Calculated properties

Compound; Space group; Case; Theory; Distance between the In-P neighbours that the load stretches most (at 12.5% tensile strain) [Å]; Distance between the In-P neighbours that the load stretches most (at 15% tensile strain) [Å]; Distance between the In-P neighbours that the load stretches most (at 17.5% tensile strain) [Å]; Distance between the In-P neighbours that the load stretches most (at 18.8% tensile strain) [Å]; Distance between the In-P neighbours that the load stretches most (at 20% tensile strain) [Å]
InP; F-43m, No. 216; ordered Cd-for-In substitution (1 per 8 In sites), neutral In7CdP8 cell of symmetry F-43m, in tension along [111], other stresses relaxed; r2SCAN; 2.785; 2.869; 3.001; 3.059; 3.624